Computed values

WTe₃O₁₂(10-14) (R-3) by r2SCAN+rVV10 → VBM depth below vacuum (semi-local functional) 8.62 eV, electron affinity at the semilocal level 6.20 eV
InMgIO₆(30-32) (P321) by r2SCAN+rVV10 (remark: about 1.6 eV more on a face of like energy) → VBM depth below vacuum (semi-local functional) 7.20 eV, electron affinity at the semilocal level 4.75 eV
BeSr₂Si₂O₇(201) (P-42₁m), against: Si by DFT-r2SCAN (remark: about 1.1 eV less on a face of like energy) → VBM depth below vacuum (semi-local functional) 7.11 eV, electron affinity at the semilocal level 1.40 eV
wurtzite-derived magnesium germanium nitride(010) by DFT-r2SCAN → VBM depth below vacuum (semi-local functional) 5.93 eV, electron affinity at the semilocal level 2.61 eV